Calculations on GeCl4 adsorbed on Si(100)-(2×1), with one H on each dimer atom (coverage 0.85 per nm², reacted: split into GeCl3 (on Si) and Cl (on Si), 1 Ge-Cl bond opened) with HSE06-D3//r2SCAN+rVV10 (remark: not checked against measurements; other products may be lower) yield a reactive adsorption energy from the gas (negative if exothermic) of -1.00 eV. With G₀W₀@r2SCAN + r2SCAN relaxation energies, we obtain for a $\mathrm{W_{i}}$ center in ordered Hf$_{0.5}$Zr$_{0.5}$O$_2$ (Cmmm, #65) (remark: a lower state may be missing; spin-orbit coupling matters here, and is left out; less sure for a partly filled d or f shell; an unsure finite-size correction; a charge may not be stable; the host's gap may be too narrow; not converged with the cell's size; not checked against measurements) a transition level above valence band (+6/+5) of 2.35 eV.